[RPBE on r2SCAN geometries] MgO (space group #225), primary knock-on magnesium atom, bonded to 6 O, 184-atom cell at 0 K, kicked along [-0.03 0.87 1], 41° from pointing at a bonded neighbour, on a line that passes 0.2 Å from the Mg atom 3.0 Å ahead, one trajectory after a recoil of 39.1 eV (remark: not checked against measurements): potential energy over the perfect crystal's (at the trajectory's highest frame) = 24.68 eV